Simulation summary

Q: What does DFT (r2SCAN) give for Au$_{4}$InBi in #63?
A: The average Bader charge of Au is -0.37 e, the average Bader charge of In is 0.78 e and the average Bader charge of Bi is 0.70 e.

Task: estimate the DFT (r2SCAN) result for Pt$_{6}$Zn$_{5}$Al in #71.
Answer: unscreened plasma frequency 6.94 eV, rms band velocity at the Fermi level 12.0 ×10⁵ m/s, ρλ 12.6 ×10⁻¹⁶ Ω m², minimum plasma frequency 5.83 eV, highest plasma frequency ω$_{p}$ in any direction 8.57 eV and resistivity scaling figure of merit ρλ for the best axis 8.30 ×10⁻¹⁶ Ω m²

Task: estimate the DFT (r2SCAN) result for schreibersite (Fe$_{3}$P).
Answer: elastic stiffness C11 245 GPa, elastic stiffness C12 175 GPa, elastic stiffness C13 120 GPa, elastic stiffness C33 286 GPa, elastic stiffness C44 83.7 GPa and elastic stiffness C66 109 GPa

Q: What does DFT (r2SCAN) give for Ti$_{2}$RhPtAl$_{2}$ in #187?
A: The average volume per atom is 15.0 Å³/atom.

Task: estimate the DFT (r2SCAN) result for EuBS$_{3}$O$_{12}$ in #15.
Answer: site-resolved magnetic moment (Eu) 5.97 μ_B

Task: estimate the DFT (r2SCAN) result for Y$_{2}$Ni$_{4}$Ge$_{3}$P in #99.
Answer: ΔE$_{f}$ -0.82 eV/atom

Task: estimate the DFT (r2SCAN) result for SrCu$_{2}$Zn in #166.
Answer: volume-normalized absorption cross section of a small nanosphere in water (400–700 nm) 35 μm²/μm³ and volume-normalized absorption cross section of a small nanosphere in water (700–1350 nm) 4.6 μm²/μm³

Task: estimate the r2SCAN+rVV10 result for Cs$_{3}$Sc$_{2}$ThTe$_{6}$ in #12.
Answer: Sc-site V$_{zz}$ -0.39 ×10²¹ V/m², asymmetry parameter η of the Sc EFG tensor 0.25, absolute value of the nuclear quadrupole coupling constant of scandium 2.09 MHz, position of the highest-frequency peak in the scandium NQR spectrum 0.445 MHz, Th-site V$_{zz}$ 3.90 ×10²¹ V/m² and asymmetry parameter η of the Th EFG tensor 0.27

Q: What does r2SCAN+rVV10 give for TcSO6F in P21/c?
A: The bulk modulus is 16 GPa.

Task: estimate the DFT (r2SCAN) result for HfFe$_{5}$ in #216.
Answer: ΔE$_{f}$ -0.13 eV/atom

Q: What does r2SCAN shifted to the HSE06 gap give for Na$_{2}$UO$_{4}$ in #55?
A: The n$_{∞}$ is 1.88, the electronic dielectric constant is 3.55, the refractive index at 589 nm is 1.93, the optical anisotropy Δn in the long-wavelength limit is 0.203, the Δn at 589 nm is 0.230 and the Abbe number is 28.

Q: What does r2SCAN+rVV10 give for rock-salt LuTe in Fm-3m?
A: The interband ε$_{2}$ averaged over 800–2500 nm is 3.8.

Task: estimate the DFT (r2SCAN) result for Sr$_{6}$Sn$_{2}$Ge in #189.
Answer: closest Sr–Ge contact distance 3.32 angstrom and closest Sr–Sn contact distance 3.35 angstrom

Q: What does r2SCAN+rVV10 give for In$_{2}$SiF$_{6}$ in #69?
A: The In-site V$_{zz}$ is -7.20 ×10²¹ V/m², the asymmetry parameter η of the In EFG tensor is 0.35, the absolute value of the nuclear quadrupole coupling constant of indium is 134 MHz, the position of the highest-frequency peak in the indium NQR spectrum is 22.2 MHz, the Si-site V$_{zz}$ is 1.43 ×10²¹ V/m² and the asymmetry parameter η of the Si EFG tensor is 0.10.

Task: estimate the DFT (r2SCAN) result for Au$_{5}$Sb in #12.
Answer: unscreened free-electron (Drude) plasma energy 6.61 eV, lowest principal unscreened plasma frequency 6.30 eV, −Re(ε)/Im(ε) at a wavelength of 633 nm 0.70, fraction of incident sunlight absorbed by an opaque specimen 28 %, visible transmittance T$_{vis}$ at a film thickness of 10 nm 22 % and width of the energy range where the principal components of Re ε differ in sign 0.00 eV

Task: estimate the r2SCAN+rVV10 result for C14H13ClCuN2O6 in P-1.
Answer: 2p orbital population per N atom (occupied states) 3.6, band center ε_2p − E$_{VBM}$ of occupied N states -5.29 eV, 1s orbital population per H atom (occupied states) 0.6, band center ε_1s − E$_{VBM}$ of occupied H states -6.16 eV, 3d orbital population per Cu atom (occupied states) 9.3 and band center ε_3d − E$_{VBM}$ of occupied Cu states -2.02 eV

Q: What does r2SCAN+rVV10 give for Cs3Sc3NpS8 in R-3m?
A: The conduction-band density-of-states effective mass is 7.0 m₀, the CB effective density of states at 300 K is 4.6e+20 cm⁻³, the energy offset of the next same-spin conduction band is 0.05 eV, the m$_{h}$* is 9.5 m₀, the m$_{h}$* (DOS) is 8.1 m₀ and the N$_{v}$ at 300 K is 5.7e+20 cm⁻³.

Q: What does DFT (r2SCAN) give for MgHfIn in #194?
A: The unscreened plasma frequency is 3.21 eV, the rms band velocity at the Fermi level is 5.26 ×10⁵ m/s, the ρλ is 27.0 ×10⁻¹⁶ Ω m², the minimum plasma frequency is 2.15 eV, the highest plasma frequency ω$_{p}$ in any direction is 4.66 eV and the resistivity scaling figure of merit ρλ for the best axis is 13.9 ×10⁻¹⁶ Ω m².

Task: estimate the r2SCAN+rVV10 result for Rb$_{3}$La$_{3}$PuSe$_{8}$ in #166.
Answer: 4p orbital population per Rb atom (occupied states) 6.0, band center ε_4p − E$_{VBM}$ of occupied Rb states -10.23 eV, 5d orbital population per La atom (occupied states) 1.7, 4f orbital population per La atom (occupied states) 0.2, band center ε_4f − E$_{VBM}$ of occupied La states -0.80 eV and 6d orbital population per Pu atom (occupied states) 2.4

Task: estimate the r2SCAN+rVV10 result for BaMg2P2 in P-3m1.
Answer: bulk modulus 56 GPa

Task: estimate the r2SCAN with spin–orbit coupling result for CoAs2 in Pbca.
Answer: valence-band spin splitting 0.00 meV, coefficient α of the SOC-induced valence-band spin splitting 0.00 eV Å, spin splitting Δ$_{CB}$ 0.00 meV and SOC-induced spin-splitting parameter α (conduction band) 0.00 eV Å

Task: estimate the DFT (r2SCAN) result for Y$_{2}$Al$_{2}$Ge in #63.
Answer: 4p orbital population per Ge atom (occupied states) 3.1 and occupied Ge 4p band center relative to the Fermi level -2.71 eV

Task: estimate the DFT (r2SCAN) result for La(OH)$_{2}$Cl in #62.
Answer: ΔE$_{f}$ -2.32 eV/atom

Q: What does r2SCAN+U give for CsPuF$_{5}$ in #15?
A: The average Bader charge of Cs is 0.95 e, the average Bader charge of Pu is 2.74 e and the average Bader charge of F is -0.74 e.